First-principles data

Calculations on Al₂PAs (Pmm2) with r²SCAN+D3(BJ) (remark: doubtful: it includes the strain energy of another functional's geometry) yield an energy difference ΔE with respect to the P4̄m2 arrangement having 22% dissimilar-atom pairs of 0.385 meV per atom.